## Gd2Si2O7 in Fd-3m, temperature: 300
DFT (r2SCAN) results
relative weight of four-phonon processes in the scattering of heat-conducting phonons at 300 K (r2SCAN Boltzmann transport): 9.3 %
phonon mean free path at which the normalized cumulative κ_L reaches 0.5 (BTE with r2SCAN, T = 300 K): 20.9 nm

## Rb3In10Sb7 in Cc, temperature: 300
r2SCAN+rVV10 results
relative weight of four-phonon processes in the scattering of heat-conducting phonons at 300 K (r2SCAN Boltzmann transport): 17.3 %
phonon mean free path at which the normalized cumulative κ_L reaches 0.5 (BTE with r2SCAN, T = 300 K): 5.5 nm

## delafossite CuGaO2, temperature: 300
DFT (r2SCAN) results
relative weight of four-phonon processes in the scattering of heat-conducting phonons at 300 K (r2SCAN Boltzmann transport): 15.1 %
phonon mean free path at which the normalized cumulative κ_L reaches 0.5 (BTE with r2SCAN, T = 300 K): 120.3 nm

## NiPt2Se3 in P4_2/mbc, temperature: 300
DFT (r2SCAN) results
relative weight of four-phonon processes in the scattering of heat-conducting phonons at 300 K (r2SCAN Boltzmann transport): 8.7 %
phonon mean free path at which the normalized cumulative κ_L reaches 0.5 (BTE with r2SCAN, T = 300 K): 109.4 nm

## Ni5Al6O14 in Pmma, temperature: 300
DFT (r2SCAN) results
relative weight of four-phonon processes in the scattering of heat-conducting phonons at 300 K (r2SCAN Boltzmann transport): 3.9 %
phonon mean free path at which the normalized cumulative κ_L reaches 0.5 (BTE with r2SCAN, T = 300 K): 41.6 nm

## TlAuGeTe3 in P4/mcc, temperature: 300
DFT (r2SCAN) results
relative weight of four-phonon processes in the scattering of heat-conducting phonons at 300 K (r2SCAN Boltzmann transport): 15.1 %
phonon mean free path at which the normalized cumulative κ_L reaches 0.5 (BTE with r2SCAN, T = 300 K): 11.0 nm

## 2H-WSe2 in P6_3/mmc, temperature: 300
r2SCAN+rVV10 results
relative weight of four-phonon processes in the scattering of heat-conducting phonons at 300 K (r2SCAN Boltzmann transport): 3.0 %
phonon mean free path at which the normalized cumulative κ_L reaches 0.5 (BTE with r2SCAN, T = 300 K): 159.5 nm

## CsMoBr4 in P2_1/c, temperature: 300
DFT (r2SCAN) results
relative weight of four-phonon processes in the scattering of heat-conducting phonons at 300 K (r2SCAN Boltzmann transport): 21.3 %
phonon mean free path at which the normalized cumulative κ_L reaches 0.5 (BTE with r2SCAN, T = 300 K): 3.3 nm

## SrCa2Co3N3 in Cmmm, temperature: 300
DFT (r2SCAN) results
relative weight of four-phonon processes in the scattering of heat-conducting phonons at 300 K (r2SCAN Boltzmann transport): 10.5 %
phonon mean free path at which the normalized cumulative κ_L reaches 0.5 (BTE with r2SCAN, T = 300 K): 40.1 nm

## CsDy3Se5 in Pnma, temperature: 300
r2SCAN+rVV10 results
relative weight of four-phonon processes in the scattering of heat-conducting phonons at 300 K (r2SCAN Boltzmann transport): 12.0 %
phonon mean free path at which the normalized cumulative κ_L reaches 0.5 (BTE with r2SCAN, T = 300 K): 14.6 nm

## Ba3Pd2S in Cmmm, temperature: 300
DFT (r2SCAN) results
relative weight of four-phonon processes in the scattering of heat-conducting phonons at 300 K (r2SCAN Boltzmann transport): 21.4 %
phonon mean free path at which the normalized cumulative κ_L reaches 0.5 (BTE with r2SCAN, T = 300 K): 7.2 nm

## MnGe3O8 in Immm, temperature: 300
DFT (r2SCAN) results
relative weight of four-phonon processes in the scattering of heat-conducting phonons at 300 K (r2SCAN Boltzmann transport): 3.0 %
phonon mean free path at which the normalized cumulative κ_L reaches 0.5 (BTE with r2SCAN, T = 300 K): 77.0 nm
relative increase in r²SCAN κ_lat at T = 300 K on removing phonon-isotope scattering: 4.2 %